Crystal; Symmetry; System; Theory; Remark; Result
formation of CH3C(CH3)OH* and H* from CH3CH(CH3)OH* on the Ru(0001) slab with EtCp preadsorbed at a surface density of 1.9 nm⁻²; -; supercell area of 1.59 nm²; r2SCAN+rVV10//rev-vdW-DF2; "the same calculation in rev-vdW-DF2 missed its lab check on clean surfaces' barriers; any barrier to entering the layer is left out"; energy of the transition state relative to the gas-phase reactant 0.11 eV
Σ5 (310)[001] symmetric tilt GB in CsCl-type NiAl with Cl on Al sites; -; solute concentration per unit boundary area: 3.86 nm⁻²; r²SCAN; the solute changed the boundary's structure; "shortest Cl-Ni distance 2.21 Å; shortest Cl-Al distance 2.58 Å; Bader charge of the Cl solute -0.78 e; expansion normal to the boundary, relative to the clean one 0.00 Å"
wurtzite gallium(III) nitride; P63mc; point defect Ti_i, charge +3, spin 1/2, about Cs symmetry, nucleus: Ga with 4 N at 1.93 to 2.05 Å, 4.2 Å from the atom with the most spin, mean of 2 alike; DD-PBE0 on HSE06 geometries; -; "quadrupole coupling eQVzz/h of ⁶⁹Ga 26.9 MHz; net spin on the atom (in its Voronoi cell) 0.000 electrons"
amorphous Ga-Zn oxide (Ga:Zn = 2:1); -; "O atom (neighbours Ga at 1.82 Å (which has 3 O), Zn at 1.96 Å (4 O), Zn at 2.15 Å (4 O), Zn at 2.26 Å (4 O); 2.37 Å from the defect) at an O vacancy (charge +1; the missing O was bonded to 2 Ga and 1 Zn; nearest metals Ga at 1.7 Å, Ga at 1.8 Å, Zn at 2.2 Å, Zn at 3.0 Å and Ga at 3.0 Å)"; r²SCAN; "a learned potential made the glass; this form is never the stable one in HSE06"; "net s spin on the atom (in its PAW sphere) 0.004 electrons; net p spin on the atom (in its PAW sphere) 0.052 electrons"
chromium adatom on free-standing monolayer hexagonal BN; -; -; r2SCAN+rVV10; not checked against measurements; binding energy of the free neutral atom to the sheet (positive if bound) 0.26 eV
regular Ga-O bond near the a-HfO2/a-InGaZnO4 interface; -; 1.4 Å into the amorphous InGaZnO4 from interface 1, total charge 0, reaction: among the atoms of Ga-O + HF, a step that breaks Ga-O, In-O, In-O, In-O, In-F, In-O, In-O, Zn-O, Zn-O, O-Hf, O-Hf and Hf-O and forms Ga-F, Ga-O, Ga-O, Ga-O, In-O, In-O, In-O, In-O, Zn-O, O-Hf, Hf-O, Hf-O and Hf-H; HISS; "one path at one site in one model; a more direct path may be much lower; may include a change elsewhere in the stack; not checked against measurements"; energy of the transition state relative to the neutral site alone and HF in the gas 0.28 eV
Si(100)-(2×1), with one OH and one H on each dimer, and every OH on the same side of the row; -; band of the Si-H stretch of SiH bonded to three Si (one mode per cell) at the reacting site before the step O-H* + HfCl4 → O-HfCl3* + HCl, 1.2 nm² cell; GGA-PBEsol; -; harmonic wavenumber 2090 cm-1
near-interface V_O, a-Al2O3 on bixbyite In2O3(001); -; 1.2 Å into the amorphous Al2O3 from interface 1, total charge +2, reaction: H in the O vacancy + H on a nearby anion → the vacancy + H2; r²SCAN; "one path at one site in one model; the reactants have a lower arrangement; not checked against measurements"; "forward barrier 0.63 eV; reaction energy (final less initial state) 0.23 eV"
amorphous In-Ga oxide (In:Ga = 1:1); -; "Ga atom (neighbours O at 1.85, 1.89, 1.89 and 2.02 Å; H at 1.76 Å; nearest metal In at 2.91 Å; 1.76 Å from the defect) at interstitial H (charge -1; as H on metal; nearest metals Ga at 1.8 Å, In at 2.0 Å, In at 2.7 Å, In at 3.1 Å and In at 3.4 Å)"; r²SCAN; "not checked against measurements; a learned potential made the glass; usually not the lowest form at this charge; includes a lasting rearrangement of the glass; without the cell's charged background, about 0.2 eV higher per unit of positive charge; with the core hole its sign may differ"; "initial-state Ga 1s binding-energy shift (relative to its element's mean in the defect-free film) -0.16 eV; initial-state Ga 1s binding-energy shift (relative to the same atom without the defect) 0.12 eV"
amorphous Si3N4 with 4.3 NH2 and 4.3 NH per 100 Å² of surface; -; "reaction [C4H6O2]H* + RuO4 → [C4H6O2]ORuO2(OH)* at a full inhibitor layer of butanoic acid (bound by nPrCOOH + NH2* → C4H7O2* + NH3; 4.3 per nm²), less one molecule per cell,, A = 1.16 nm², P = 10 Pa"; transition-state theory on optB88-vdW//r2SCAN+rVV10; "not checked against measurements; its edge-sharing tetrahedra may be unusually reactive; one patch of a glass that a learned potential made; the slab has a lower form; with estimated vibrations"; "log10 of the net rate per site in s⁻¹, ignoring competing reactions (150 °C) -5.4; log10 of the net rate per site in s⁻¹, ignoring competing reactions (250 °C) -4.3; log10 of the net rate per site in s⁻¹, ignoring competing reactions (350 °C) -5.1"
Mo((CH3)3CN)2(CH3NCH2)(N(CH3)2) adsorbed on Si-terminated Mo5Si3(110); -; -; RPBE//rev-vdW-DF2; the same calculation in rev-vdW-DF2 missed its lab check; formation energy (against Mo(s), CH4(g), NH3(g) and H2(g)) 14.94 eV
an isolated pair of neutral Sn and Pb atoms; -; lowest electronic state found, relative to the separate atoms; scalar-relativistic Hartree-Fock; "not checked against measurements; lacks spin-orbit coupling, which matters here"; "interaction energy (1.2 Å apart) 150.3 eV; interaction energy (1.3 Å apart) 97.60 eV; interaction energy (1.4 Å apart) 64.04 eV; interaction energy (1.5 Å apart) 42.40 eV; interaction energy (1.6 Å apart) 28.28 eV; interaction energy (1.8 Å apart) 12.74 eV"
Cl on O's site in amorphous In-Ga-Zn oxide (In:Ga:Zn = 2:1:1); -; at an O site originally bonded to In at 2.10 Å, In at 2.17 Å, In at 2.19 Å, In at 2.38 Å; HSE; "a learned potential made the glass; not checked against measurements; one site in one model"; "reaction energy of filling the O vacancy (negative if favourable) (from ½Cl2, charge 0 when empty and +1 when filled, Fermi level at the conduction band minimum) -1.71 eV; reaction energy of filling the O vacancy (negative if favourable) (from ½Cl2, charge +2 when empty and +1 when filled, Fermi level at the conduction band minimum) -2.43 eV"
interstitial H near the SiO2/Si0.75Ge0.25(001) interface, with the Si0.75Ge0.25 strained to Si; -; 5.6 Å into the amorphous SiO2 from interface 1, bonded to 1 O at charge +1, bonded to 1 Si at charge -1, Fermi level at the VBM of Si0.75Ge0.25, against H2 molecules; r²SCAN; "one site in one model; not checked against measurements"; "formation energy (charge +1) 1.43 eV; formation energy (charge 0) 2.38 eV"
the gas-phase dissociation ZnH(NEt2)⁺ → Zn(NEt2)⁺ + H; -; -; ωB97M-V//ωB97X-D3(BJ); not checked against measurements; dissociation energy at 0 K 3.29 eV
L1₁-ordered PtCu; -; -; r2SCAN + Boltzmann transport; this method missed its lab check; "phonon-limited resistivity at 673 K (along a) 6.80 μΩ cm; phonon-limited resistivity at 673 K (along c) 10.9 μΩ cm; phonon-limited resistivity at 673 K (averaged over directions) 7.77 μΩ cm"
a-In–Ga–Zn–O with cation ratio In:Ga:Zn = 1:1:4; -; "In atom (bonded to 6 O; 3.34 Å from the defect) at interstitial H (charge -1; as H on metal; nearest metals Zn at 1.6 Å, Zn at 1.8 Å, In at 2.9 Å, Zn at 3.0 Å and In at 3.3 Å)"; r²SCAN; "such values missed their lab check, which had only other elements; a learned potential made the glass; usually not the lowest form at this charge; the sign means little, as η is near 1"; "quadrupole coupling C_Q of ¹¹⁵In 272 MHz; field-gradient asymmetry η 0.93"
vacuum-separated ZrO2 (100) slab containing 8 cation planes and constructed from the tetragonal structure (space group P42/nmc); -; nitrogen incorporated at both surfaces, 1 × (2 N replacing 3 O) per side in each 37 Å² surface cell, axes of the 3.6 × 3.6 × 5.2 Å cell; LDA on r2SCAN+rVV10 geometries; not checked against measurements; energy of the crystal that it was cut from relative to the bulk monoclinic (P21/c) phase 54.7 meV per cation
clean Mo(110) surface; -; "bis(cyclopentadienyl)dihydridomolybdenum adsorbed on a full inhibitor layer of butanethiol (bound by BuSH → C4H9S* + ½ H2; 5.9 per nm²), less one molecule per cell,, surface cell area 1.54 nm²"; r2SCAN+rVV10; -; "shortest distance from the molecule's H to an inhibitor's H 2.09 Å; height of the precursor's Mo above the undisturbed layer's top heavy atom 3.3 Å; net Bader charge of the adsorbed molecule 0.00 e"
gas-phase ion-pair formation e⁻ + Ir(iPr-amd)(CO) → Ir(CO)⁻ + iPr-amd⁺ (rearranged) + e⁻; -; iPr-amd: N,N'-diisopropylacetamidinato; PBE0-D3(BJ)//ωB97X-D3(BJ); not checked against measurements; thermochemical threshold energy at 0 K 8.05 eV
gas-phase dissociative ionization e⁻ + GeHMeCl2 → GeMeCl2 + H⁺ + 2 e⁻; -; -; PBE0-D3(BJ)//ωB97X-D3(BJ); not checked against measurements; thermochemical threshold energy at 0 K 16.90 eV
gas-phase reaction CoCp(CO)2 → CoCp(CO) + CO; -; -; a collision-limit estimate on ωB97M(2)//PBE0-D3(BJ); "not checked against measurements; far from the other functionals"; "log10 of an upper bound on the high-pressure rate constant in s⁻¹ (200 °C) -14.5; log10 of an upper bound on the high-pressure rate constant in s⁻¹ (300 °C) -8.7; log10 of an upper bound on the high-pressure rate constant in s⁻¹ (400 °C) -4.7"
amorphous In-Ga oxide (In:Ga = 1:5); -; "H atom (of a hydroxyl; nearest O at 0.978 and 1.73 Å; its O has Ga at 1.94 Å (which has 5 O), Ga at 2.16 Å (5 O)) at interstitial H (charge -1; as a hydroxyl; nearest metals Ga at 2.6 Å, Ga at 2.6 Å, Ga at 2.7 Å, Ga at 2.8 Å and Ga at 2.8 Å)"; r²SCAN; "such values missed their lab check, which had only other elements; a learned potential made the glass; metals trap two of the electrons, and in HSE06 such forms are almost never as stable as charge +1; includes a lasting rearrangement of the glass"; "quadrupole coupling C_Q of ²H 0.245 MHz; field-gradient asymmetry η 0.02"
HfO2 (polar orthorhombic, Pca2_1) co-doped with Al on 6.25% and Ti on 3.12% of cation sites, with charge-compensating vacancies on 1.56% of the O sublattice; -; zero stress, single Hf29Al2TiO63 SQS, single domain, axis 1 ∥ long axis, axis 3 ∥ P (fluorite reference); GGA-PBEsol; "not checked against measurements; uncertain, as one strain is very soft"; "piezoelectric constant d33 -1.7 pm/V; piezoelectric constant d31 -4.6 pm/V; piezoelectric constant d32 -2.4 pm/V; piezoelectric constant d15 -5.3 pm/V; piezoelectric constant d24 12.7 pm/V"